Computed values

crystal	space group	system	functional	remark	CBM effective mass [m_e]
beta-quartz GeO2	-	-	LDA	-	0.39
beta-Sn3N4	P63/m	-	rev-vdW-DF2	doubtful: the gap is so narrow that the bands may be inverted	0.10
Bi4Sb4Se6Te5S	Pm	-	PBE+D3(BJ)	doubtful	0.25
Hf3SSe5	R3, no. 146	two-dimensional crystal, N = 2 layers	r²SCAN+D3(BJ)	-	0.39
LaLuY2O6	Pm	-	PBEsol	-	1.11
MgVPO6	Cm, no. 8	-	BLYP+U	doubtful	2.84
CdCl2	P-4m2, no. 115	two-dimensional crystal, N = 3 layers	LDA	-	0.38
Cr2Cl3Br3	-	sheet	LDA	doubtful	2.87
SnGeBi4Te8	C2/m	sheet, 1 layer	PW91	-	0.11
3R-MoS2	R3m	sheet, 3 layers	PBE+D3(BJ)	doubtful	0.76
NaLaHfSnO6	I-4	-	LDA	-	0.64
SrZrO2	R3m, no. 160	-	PBE	-	1.08
SnPbGe2Se3S	Cm	-	rVV10	-	0.33
MgSnO3	R32, no. 155	-	r²SCAN+D3(BJ)	-	0.29
InGaAlN3	Cm, no. 8	-	PBEsol	-	0.16
Ga2AlInO6	R3, no. 146	-	LDA	-	0.25
CdMg2ZnS3Se	Cm, no. 8	-	r2SCAN	-	0.22
MgZn2SiO5	P4/nmm	-	PBE	-	0.30
Mo2S3Te	-	two-dimensional crystal	r2SCAN	-	0.48
Sn2GeSiO8	C2/m	-	LDA	-	0.26
Na6AsPS4Se4	P1, no. 1	-	LDA	-	0.48
Be3Zn3Se3Te2S	P31m, no. 157	-	PBE	-	0.46
BiSb3Se2Te4	Cm, no. 8	two-dimensional crystal, 1 monolayer	PBE+D3(BJ)	-	0.10
KBiO3	R-3, no. 148	-	mBJ	-	0.77